Simulation summary

| Formula | Space group | System | Functional | Remark | Result |
|---|---|---|---|---|---|
| isolated neutral Y–Bi diatomic system | - | lowest electronic state found, relative to the separate atoms | scalar-relativistic ωB97M-V | not checked against measurements | interaction energy (0.35 Å apart) 10899.7 eV; interaction energy (0.4 Å apart) 7515.1 eV; interaction energy (0.45 Å apart) 5270.8 eV; interaction energy (0.5 Å apart) 3779.8 eV; interaction energy (0.6 Å apart) 2091.9 eV; interaction energy (0.7 Å apart) 1236.1 eV |
| B4 ZnO | - | Mn_{Zn} defect, net spin 4 μB at charge +1 and 5 μB at charge 0 | hybrid DFT (HSE06) | such energies were too low in their lab check | vertical emission energy if radiative (electron capture at charge +1) 0.20 eV; vertical photoionization energy (electron release from charge 0) 2.49 eV; vertical emission energy if radiative (hole capture at charge 0) 0.05 eV; vertical photoionization energy (hole release from charge +1) 2.35 eV |
| amorphous-phase InGaZnO4 | - | Ga atom (bonded to 4 O; 3.24 Å from the defect) at interstitial H (charge +1; as a hydroxyl; nearest metals Ga at 2.4 Å, Ga at 2.5 Å, Zn at 2.7 Å, Ga at 3.0 Å and Ga at 3.1 Å) | DFT (r2SCAN) | not checked against measurements; a learned potential made the glass; without the cell's charged background, about 0.2 eV higher per unit of positive charge; with the core hole its sign may differ | initial-state Ga 1s binding-energy shift (relative to its element's mean in the defect-free film) 0.41 eV; initial-state Ga 1s binding-energy shift (relative to the same atom without the defect) 0.02 eV |
| N(CH3)2* dissociation to CH3NCH2* + H* on the (110) face of the γ phase of TiAl, Al-terminated | - | - | harmonic transition-state theory on r²SCAN+rVV10//rev-vdW-DF2 | the same calculation in rev-vdW-DF2 missed its lab check on barriers; the slab's lower magnetic state isn't used | log10 of the forward rate constant in s⁻¹ (200 °C) 1.1; log10 of the forward rate constant in s⁻¹ (300 °C) 3.2; log10 of the forward rate constant in s⁻¹ (400 °C) 4.7; log10 of the backward rate constant in s⁻¹ (300 °C, per site at unit coverages) 2.8 |
| the reaction cyclo[CH(SiCl)CHCHCHCH]* → (Cp)* + SiCl* on Si-terminated CoSi2(111) | - | - | harmonic transition-state theory on rev-vdW-DF2 | this method missed its lab check on barriers | log10 of the forward rate constant in s⁻¹ (200 °C) 4.2; log10 of the forward rate constant in s⁻¹ (300 °C) 5.9; log10 of the forward rate constant in s⁻¹ (400 °C) 7.1; log10 of the backward rate constant in s⁻¹ (300 °C, per site at unit coverages) 5.0 |
| amorphous In-Ga-Zn oxide (In:Ga:Zn = 3:2:1) | - | Ga atom (neighbours O at 1.80, 1.80 and 1.87 Å; nearest metal In at 2.99 Å; 2.08 Å from the defect) at an O vacancy (charge +1; the missing O was bonded to 1 In and 2 Ga; nearest metals Ga at 1.8 Å, Ga at 2.1 Å, In at 2.6 Å, Ga at 3.3 Å and Zn at 3.6 Å) | DFT (r2SCAN) | a learned potential made the glass; it may ionize in a larger cell; this form is never the stable one in HSE06 | net s spin on the atom (in its PAW sphere) 0.018 electrons; net p spin on the atom (in its PAW sphere) 0.023 electrons; net d spin on the atom (in its PAW sphere) 0.008 electrons |
| aqueous conversion of [Cu(C2H4N4)(H2O)2]⁺ (T-shaped, singlet, ligand bound by 1 ring N, protonated at ring N) to [Cu(C2H4N4)(H2O)]⁺ (linear, singlet, ligand bound by 1 ring N, protonated at ring N) | - | balanced by liquid water; ligand, in any protonation state: 3-amino-1,2,4-triazole | r²SCAN-D4/SMD//B3LYP-D4 with no outer waters | not checked against measurements | standard Gibbs energy change at 25 °C -0.1 kJ/mol |
| formation of RhCl* and PF3* from RhCl(PF3)* on rhodium (111) precovered with CO at an areal density of 4.0 × 10¹⁴ cm⁻² | - | 1.01 nm² cell | rev-vdW-DF2 | this method missed its lab check on clean surfaces' barriers | activation barrier from the adsorbed reactant 0.49 eV; reverse activation barrier from the separately adsorbed products 0.56 eV; energy of the transition state less that on the clean surface, both relative to the gas 0.23 eV |
| beryllium-doped HfO2 in the polar Pca2_1 phase, Be on 6.25% of cation sites with compensating V_O on 3.12% of O sites | - | stress-free, one quasi-random Hf30Be2O62 cell | hybrid DFT (HSE06) | - | mean static permittivity (at fixed strain) 21.1; static permittivity along the long axis a (at fixed strain) 18.1; static permittivity along b (at fixed strain) 22.3; static permittivity along the polar axis c (at fixed strain) 22.9 |
| cubic Ge | Fd-3m, #227 | Ga_Ge at the (111) extrinsic stacking fault, charge 0, with its carrier, as in a heavily doped crystal | r²SCAN (VASP) | not checked against measurements | segregation energy (on the site nearest the fault plane, negative if bound) -0.012 eV; segregation energy (on the lowest site near the fault, negative if bound) -0.014 eV |
| one indium atom on free-standing monolayer 1H-WSe2 with a vacancy of one tungsten and three of its selenium neighbours (cut from the upper face) | - | where it lands from below | r²SCAN+rVV10 | this method missed its lab check | height above the sheet's mid-plane -2.92 Å |
| the gas-phase ion-pair formation e⁻ + B(SiH3)Cl2 → B(SiH3)Cl⁺ + Cl⁻ + e⁻ | - | - | r²SCAN-D4//ωB97X-D3(BJ) | not checked against measurements | thermochemical threshold energy at 0 K 8.42 eV |
| Σ9 (111)/(-1-15)[1-10] asymmetric tilt grain boundary in CsCl-type RhAl | - | - | PBEsol + Landauer transport | the same calculation in r2SCAN missed its lab check on pure metals' clean boundaries; may not be converged | specific resistance 6.38 fΩ m²; mean electron reflection probability (incident from the (111) grain) 73.0 %; mean electron reflection probability (incident from the (-1-15) grain) 75.1 %; Landauer conductance per area 0.1162 ×10¹⁵ S/m² |
| W(110) with a terrace F coverage of 8.0 nm⁻² | - | etch step *WF4 + *F → WF5(g) (the W is an adatom, and takes F from the terrace), 1.13 nm² cell | transition-state theory on rev-vdW-DF2//r²SCAN+rVV10 | not checked against measurements; a higher saddle may lie on the way; the products lie above the transition state | log10 of the rate constant of crossing the barrier in s⁻¹ (25 °C) -1.4; log10 of the rate constant of crossing the barrier in s⁻¹ (250 °C) 4.5; log10 of the rate constant of crossing the barrier in s⁻¹ (600 °C) 7.7 |
| wurtzite AlN with 25% Y on the cation sublattice, the Y atoms filling neighboring basal planes in turn | - | stress-free, Al36Y12N48 cell | hybrid DFT (HSE06) | the cell is held, and may deform if free | static permittivity perpendicular to c (at fixed strain) 10.37; static permittivity along c (at fixed strain) 9.92 |
| gas-phase reaction SiF3(NHMe) → SiHF3 + HN=CH2 | - | - | PBE0-D3(BJ) | not checked against measurements | reaction enthalpy at 298 K 194.7 kJ/mol; reaction entropy at 298 K and 1 bar 144 J/(mol K) |
| gaseous SiH3(iBu) | - | name: isobutylsilane | CCSD(T)//ωB97X-D3(BJ) | not checked against measurements | vertical ionization energy 10.67 eV; adiabatic ionization energy 9.65 eV |
| cubic ScAl3 | Pm-3m, #221 | - | RPBE + defect scattering theory | not checked against measurements; this defect holds the excess only below a site fraction of about 2e-07 at 400 °C | residual resistivity per at.% of excess Sc (dilute limit, with Al vacancy as the compensating defect) 42.4 μΩ cm |
| gas-phase reaction Cr(vtms)(CO)5 → Cr(CO)5 + SiMe3(vinyl) | - | vtms: vinyltrimethylsilane | a collision-limit estimate on ωB97M-V//PBE0-D3(BJ) | not checked against measurements | log10 of an upper bound on the high-pressure rate constant in s⁻¹ (200 °C) 7.6; log10 of an upper bound on the high-pressure rate constant in s⁻¹ (300 °C) 9.7; log10 of an upper bound on the high-pressure rate constant in s⁻¹ (400 °C) 11.2 |
| the reaction Ru(CO)5(g) + 5 O3(g) → Ru(s) + 5 CO2(g) + 5 O2(g) | - | - | RPBE//rev-vdW-DF2 | this method missed its lab check, putting depositions too far uphill | electronic reaction energy -19.53 eV; reaction free energy with each gas at 1 bar (200 °C) -21.64 eV; reaction free energy with each gas at 1 bar (300 °C) -22.11 eV; reaction free energy with each gas at 1 bar (400 °C) -22.56 eV |
| gas-phase ligand exchange InCp + AlH3 → InH + AlH2Cp | - | - | r²SCAN-D4//ωB97X-D3(BJ) | not checked against measurements | reaction enthalpy at 298 K 81.2 kJ/mol |
| CsCl-type RhIn | Pm-3m | r2SCAN structure | DFT (r2SCAN) | the lattice has imaginary phonons at 295 K in one or more functionals | product ρλ of resistivity and mean free path (constant mean free path) 13.4 ×10⁻¹⁶ Ω m² |
| β-Ga2O3 | - | (N_{O} + N_{O}) complex, charge -1, spin 1/2, on the O site with 3 Ga at a mean 1.87 Å and the O site with 3 Ga at a mean 1.87 Å, about C2h symmetry, nucleus: O with 3 Ga at 1.84 to 1.95 Å, 3.15 Å from the atom with the most spin, mean of 2 alike | hybrid DFT (HSE06) | this charge is never the stable one | isotropic ¹⁷O hyperfine coupling a -1.66 MHz; axial ¹⁷O hyperfine coupling b (A∥ = a + 2b) -1.53 MHz; quadrupole coupling eQVzz/h of ¹⁷O 6.61 MHz; field-gradient asymmetry η 0.04; net spin on the atom (in its Voronoi cell) 0.009 electrons; net p spin on the atom (in its PAW sphere) 0.007 electrons |
| orthorhombic TiGe2 | Fddd, #70 | stacking fault with (001) as the fault plane, with a shift of 1/4[110], axes b < a < c | PBEsol on r²SCAN geometries | the same calculation in r2SCAN missed its lab check | fault energy 188 mJ/m² |